The (010) surface plane of Hg2Zn3Se3Te2 in Cm, #8 (4.2 Å thin film) was studied in r2SCAN+D3(BJ)-ATM, where its EA equals 3.58 eV.
Within DFT-PBEsol, Re_W in WTi3C4 in I4/mmm, #139 (substituted fraction x = 1/4) is found to have a substitutional energy of 0.91 eV.
Within vdW-DF-cx, Ga_Ni (next to 3 Co, 3 Cu and 6 Ni) in CoNiCu2 in P3m1, #156 (dopant: Ga, 25%) is found to have a density of electronic states g(E) within roughly 0.4 eV on either side of the Fermi level of 0.766 states/eV per atom, a spin polarization around the Fermi energy of -29.20 %, a M_tot per cell of 6.555 μB and a maximum local spin moment of 1.648 μB.
The (11-20) surface plane of V2Ru3Ge2 in R3m, #160 (6.2 Å thin film) was studied in DFT-PBEsol, where its work function Φ equals 4.60 eV.
Al_i[0] in LuAuAl in P31m, #157 (27-atom cell, chemical potentials of the pure elements) was studied in DFT-PBEsol, where its formation energy E_f equals 2.78 eV.
V_Fe[0] (next to 1 Co and 5 Fe) in Nb3Fe7CoAl in P3m1, #156 (supercell size: 36 atoms) was studied in DFT-r2SCAN (remark: not the ground state), where its density of electronic states g(E) within roughly 0.4 eV on either side of the Fermi level equals 0.804 states/eV per atom, its spin polarization around the Fermi energy equals 12.92 %, its M_tot per cell equals 45.87 μB and its maximum local spin moment equals 2.613 μB.
Within DFT-HSE06, As_Ge (3-fold site) in La2Pt2Ge3 in P21/m, #11 (substituted fraction x = 1/12) is found to have a density of electronic states g(E) within roughly 0.4 eV on either side of the Fermi level of 0.293 states/eV per atom.
Within r2SCAN+SOC, V_Cd[0] (site 3 of 3) in Rh2Cd5 in Pbam, #55 (28-atom simulation cell, Rh-rich chemical potentials) (remark: doubtful: it includes the strain energy of another functional's geometry) is found to have a formation energy E_f of 0.78 eV.
Within r2SCAN+D3(BJ)-ATM, Se_i[0] in Rb2Ag2ZrSe2Te2 in C2, #5 (36-atom cell, chemical potentials of the pure elements) (remark: doubtful: it includes the strain energy of another functional's geometry) is found to have a formation energy E_f of 0.26 eV.
A neutral Zr-on-Zn antisite in Zr4ZnO2 in P21/m (28-atom cell, from the pure elements) was studied in SG4 (remark: doubtful: it includes the strain energy of another functional's geometry), where its formation energy E_f equals 2.08 eV.
Ta_Sc (next to 2 Hf, 9 Sc and 1 Zr) in Sc8Hf2Zr in P-1, #2 (substituted fraction x = 1/24) was studied in DFT-PBEsol, where its substitutional energy equals 0.52 eV.
V_N[0] (next to 3 Hf and 3 Nb) in Hf3ZrNb2N6 in P-6m2, #187 (48-atom cell, chemical potentials of the pure elements) was studied in DFT-r2SCAN (remark: doubtful), where its formation energy E_f equals 3.14 eV.
Within DFT (LDA), the (100) surface plane of Zr4NS in I41md, #109 (7.9 Å thin film) is found to have a density of electronic states g(E) within roughly 0.2 eV on either side of the Fermi level of 0.973 states/eV per atom.
Mg3Pd5AuZn3 in Imm2, #44 was studied in AM05, where its density of electronic states g(E) within roughly 0.4 eV on either side of the Fermi level equals 0.264 states/eV per atom.
Within DFT-HSE06, Sn_In (next to 4 As) in In2Al2PAs3 in Pmm2, #25 (substituted fraction x = 1/8) is found to have a computed maximum bandgap in the neighbourhood of the Fermi energy of 1.371 eV and a computed energy gap between occupied and unoccupied states of 0.000 eV.
Within HSE03, Ge_Ga (site 2 of 2) in Ga3Al2B3P8 in P222, #16 (substituted fraction x = 1/6) (remark: doubtful) is found to have a M_tot per cell of 0.000 μB and a maximum local spin moment of 0.000 μB.